compound; symmetry; case; functional; remark; result
MgZn3Se4; P-43m; carbon at the magnesium position (CMg), an ordered alloy; HSE; -; most positive stable charge 2 e
zircon-type HfSiO4; -; copper at the hafnium position (CuHf); HSE; this method missed its lab check; "most positive stable charge 1 e; minimum stable charge q_min -3 e"
Al2SbAs; P-4m2; chlorine at the arsenic position (ClAs), an ordered alloy; HSE; -; "most positive stable charge 2 e; minimum stable charge q_min 0.00 e"
ferroelectric LiNbO3; R3c; Sr on Li's site; r2SCAN with HSE06 band edges; "a further charge may be stable; this method missed its lab check"; "most positive stable charge 1 e; minimum stable charge q_min 0.00 e"
ordered inverse spinel Zn2SnO4; P4_122; nickel at the zinc position (NiZn), on the 4a site with 6 O neighbours at a mean 2.13 Å; HSE; "a further charge may be stable; this method missed its lab check"; "most positive stable charge 2 e; minimum stable charge q_min 0.00 e"
InAl3As4; P-43m; Ni on Al's site, an ordered alloy; DD-RSH-CAM; this method missed its lab check; "most positive stable charge 0.00 e; minimum stable charge q_min -1 e"
2H-MoSe2; P63/mmc; Au on Mo's site; r2SCAN+rVV10 with HSE06 band edges; a further charge may be stable; "most positive stable charge 1 e; minimum stable charge q_min -1 e"
YAG (Y3Al5O12); -; cerium at the aluminum position (CeAl), on the 16a site with 6 O neighbours at a mean 1.92 Å; r2SCAN with HSE06 band edges; not checked against measurements; "most positive stable charge 1 e; minimum stable charge q_min 0.00 e"
GaAl7N8; Cm; gold at the aluminum position (AuAl), an ordered alloy, on the 2a site with 4 N neighbours at a mean 1.90 Å; HSE; -; "most positive stable charge 1 e; minimum stable charge q_min -2 e"
Ge4SeS3; P-1; nitrogen at the selenium position (NSe), an ordered alloy; r2SCAN+rVV10 with HSE06 band edges; "a further charge may be stable; this method missed its lab check"; "most positive stable charge 0.00 e; minimum stable charge q_min -1 e"
Zn4SeS3; P-43m; B on Zn's site, an ordered alloy; DD-RSH-CAM; this method missed its lab check; "most positive stable charge 1 e; minimum stable charge q_min -1 e"
Aurivillius-phase SrBi2Ta2O9; Cmc21; Ga on Sr's site; r2SCAN with HSE06 band edges; this method missed its lab check; "most positive stable charge 1 e; minimum stable charge q_min -1 e"
HfZrO4; Cmmm; cerium at the hafnium position (CeHf); HSE; "a charge may not be stable; a further charge may be stable; not checked against measurements"; most positive stable charge 0.00 e
InAl3P4; P-43m; Mo on In's site, an ordered alloy; DD-RSH-CAM; -; "most positive stable charge 1 e; minimum stable charge q_min -1 e"
CaF2; Fm-3m; Rh on Ca's site; r2SCAN with HSE06 band edges; "a further charge may be stable; the carriers may be the host's own; a charge may not be stable"; most positive stable charge 3 e
Al8SbAs7; F-43m; manganese at the aluminum position (MnAl), an ordered alloy, on the 16e site with 3 As + 1 Sb neighbours at a mean 2.49 Å; r2SCAN with HSE06 band edges; "a further charge may be stable; this method missed its lab check"; "most positive stable charge 0.00 e; minimum stable charge q_min -1 e"
alpha-GeTe; R3m; tungsten at the germanium position (WGe); HSE; "a further charge may be stable; this method missed its lab check"; "most positive stable charge 1 e; minimum stable charge q_min 0.00 e"
Mg3CdTe4; P-43m; Li on Cd's site, an ordered alloy; DD-RSH-CAM; "a lower state may be missing; a further charge may be stable; this method missed its lab check"; "most positive stable charge 1 e; minimum stable charge q_min -1 e"
MgZn7Se8; F-43m; interstitial boron atom (B_{i}), an ordered alloy; HSE; "a lower state may be missing; the guest may have taken a host atom's site; this method missed its lab check"; most positive stable charge 3 e
MgZnSe2; P-4m2; rhodium at the zinc position (RhZn), an ordered alloy; DD-RSH-CAM; a charge may not be stable; most positive stable charge 2 e
rhombohedral Bi2Te3; -; interstitial ruthenium atom (Ru_{i}); DD-RSH-CAM; "a lower state may be missing; a charge may not be stable; this method missed its lab check"; most positive stable charge 2 e
GaAlSb2; P-4m2; lead at the aluminum position (PbAl), an ordered alloy; HSE; this method missed its lab check; "most positive stable charge 1 e; minimum stable charge q_min 0.00 e"
zinc-blende GaP; F-43m; interstitial Pd; HSE; "a lower state may be missing; a further charge may be stable; a charge may not be stable; this method missed its lab check"; "most positive stable charge 1 e; minimum stable charge q_min 0.00 e"
stibnite Sb2S3; -; zirconium at the antimony position (ZrSb), on the 4c site with 5 S neighbours at a mean 2.70 Å; HSE; "a lower state may be missing; this method missed its lab check"; "most positive stable charge 1 e; minimum stable charge q_min -1 e"
Al7BN8; Cm; rhenium at the aluminum position (ReAl), an ordered alloy, on the 4b site with 4 N neighbours at a mean 1.90 Å; DD-RSH-CAM; -; most positive stable charge 4 e
rock-salt PbSe; -; bismuth at the selenium position (BiSe); DD-RSH-CAM; this method missed its lab check; "most positive stable charge 0.00 e; minimum stable charge q_min -1 e"
rhombohedral perovskite LaAlO3; -; ruthenium at the lanthanum position (RuLa); DD-RSH-CAM; a further charge may be stable; most positive stable charge 3 e
galena (PbS); Fm-3m; interstitial P; DD-RSH-CAM; "a lower state may be missing; a further charge may be stable; this method missed its lab check"; "most positive stable charge 3 e; minimum stable charge q_min -1 e"
PbZrO3; Pbam; interstitial arsenic atom (As_{i}); HSE; "a lower state may be missing; a further charge may be stable; this method missed its lab check"; "most positive stable charge 5 e; minimum stable charge q_min -3 e"
rhombohedral Bi2Se3; R-3m; interstitial Ar; HSE; "the carriers may be the host's own; a charge may not be stable; a lower state may be missing; the guest may have taken a host atom's site; a further charge may be stable; this method missed its lab check"; most positive stable charge 2 e
tetragonal PbTiO3; P4mm; rhenium at the titanium position (ReTi); DD-RSH-CAM; -; "most positive stable charge 3 e; minimum stable charge q_min 0.00 e"
ScAl7N8; Cm; gold at the aluminum position (AuAl), an ordered alloy, on the 2a site with 4 N neighbours at a mean 1.91 Å; HSE; "a charge may not be stable; the carriers may be the host's own; a further charge may be stable"; most positive stable charge 4 e